1. Ag2Rb (P6/mmm, no. 191): r2SCAN+rVV10, for the best-conducting or the mean polarisation photon energy at which the interband ε2 reaches 1 for the best-conducting or the mean polarization 1.20 eV, ħω_p of the lowest plasmon (most conductive polarisation or polarisation average) 1.22 eV